Calculated properties

* CaB₂O₄-I: DFT-r2SCAN density ρ 2.72 g cm⁻³, decomposition energy ΔEd (compound minus competing phases) 17 meV per atom, E_coh per atom 6.58 eV per atom; vs expt.: density = 2.702 g/cm³ (I)
* lithium niobium oxide (LiNb₂O₅) in Cmcm, no. 63: DFT-r2SCAN density ρ 4.52 g cm⁻³, decomposition energy ΔEd (compound minus competing phases) 50 meV per atom, E_coh per atom 6.33 eV per atom, DOS(EF) 0.14 per eV per atom